## OH-terminated amorphous InGaZnO₄ (6.9 OH nm⁻²), O atom (bonded to H and C; donating an H bond to O) of intact adsorbed acetic acid, surface concentration Γ = 0.86 nm⁻²
r2SCAN ΔSCF on r2SCAN+rVV10 geometries results
remark: its lab check passed, but had no case like this; one small patch, and a learned potential made the glass; the surface is metastable, as it has a lower form
O 1s binding energy (referenced to the vacuum level of the adsorbate-free surface, calibrated to one measured line): 538.30 eV
O 1s core-level shift with respect to the substrate line: 3.76 eV
O 1s CLS in the initial-state approximation, relative to the substrate peak: 2.10 eV
final-state (screening) contribution to the O 1s binding energy shift from the substrate line: 1.66 eV